Simulation summary

KSrHgP (F-43m) was studied in r2SCAN meta-GGA, where its volume per atom equals 28 A^3/atom.
Within r2SCAN meta-GGA, Sc2Ag3 (I4/mmm) (at 5 GPa) is found to have a volume per atom of 18 A^3/atom.
Within r2SCAN meta-GGA, Fe4Ir (I4/m) ([110] axis strained by +3%, remaining dimensions unchanged) (remark: without LO-TO splitting) is found to have a highest phonon wavenumber at q = 0 (without LO–TO splitting) of 289 cm⁻¹.
Within GGA-PBEsol, O8P2SrZr (C2/m) is found to have a formation energy from the elements of -2.9 eV/atom.